{"compound": "amorphous In-Ga-Zn-O (In:Ga:Zn = 1:4:1)", "system": "O atom (bonded to 2 In, 1 Ga and 1 Zn; 3.52 Å from the defect) at an O vacancy (charge +2; the missing O was bonded to 3 Ga; nearest metals Ga at 2.4 Å, Ga at 2.8 Å, Ga at 2.9 Å, Ga at 3.2 Å and Ga at 3.3 Å)", "method": "DFT (r2SCAN)", "remark": "such values missed their lab check; a learned potential made the glass; includes a lasting rearrangement of the glass", "¹⁷O C_Q [MHz]": 2.51, "EFG asymmetry parameter η": 0.40}
{"compound": "non-crystalline In-Ga oxide of metal composition In:Ga = 1:5", "system": "O atom (bonded to 3 Ga; 3.74 Å from the defect) at interstitial H (charge -1; as a hydroxyl; nearest metals Ga at 2.6 Å, Ga at 2.6 Å, Ga at 2.8 Å, Ga at 2.8 Å and In at 3.0 Å)", "method": "HSE06 on r2SCAN geometries", "remark": "such values missed their lab check; a learned potential made the glass; the structure isn't a minimum in HSE06; metals trap two of the electrons, and in HSE06 such forms are almost never as stable as charge +1; includes a lasting rearrangement of the glass", "¹⁷O C_Q [MHz]": 6.56}